DFT results

Task: estimate the PET-OMAD-S (machine-learned potential) result for Zn3CaO4(010) surface in Amm2 (11.8 Å thin film) (remark: doubtful: the cells may differ in a second way, such as a distortion that only some of them made, so their differences needn't come from the stated change).
Answer: surface formation energy 0.82 J/m2

Task: estimate the SevenNet-0 (machine-learned potential) result for the (11-20) surface of LaAuO2 in R-3m (5.8 Å film).
Answer: surface formation energy 0.65 J/m2

Q: What does PBE give for NbTaAsP(100) surface in Imm2 (10.1 Å thin film) (remark: doubtful: it includes the strain energy of another functional's geometry)?
A: The surface formation energy is 2.38 J/m2.

Task: estimate the CHGNet 0.3.0 (machine-learned potential) result for SnS(010) surface in Pnma (8.0 Å thin film).
Answer: surface formation energy 0.12 J/m2

Task: estimate the PBEsol+D3 result for SnCu3(0001) surface in P6_3/mmc (6.5 Å thin film) (remark: doubtful: it includes the strain energy of another functional's geometry).
Answer: surface formation energy 1.72 J/m2

Task: estimate the PBEsol result for Pb4Se3Te(100) surface in C2/m (21.4 Å thin film).
Answer: surface formation energy 0.50 J/m2

Task: estimate the PBEsol result for NiPdCo(110) surface in I4mm (7.3 Å thin film).
Answer: surface formation energy 2.25 J/m2

Task: estimate the PBEsol result for La4N2Se3(100) surface in Pnnm (10.8 Å thin film) (remark: doubtful: it includes the strain energy of another functional's geometry).
Answer: surface formation energy 0.96 J/m2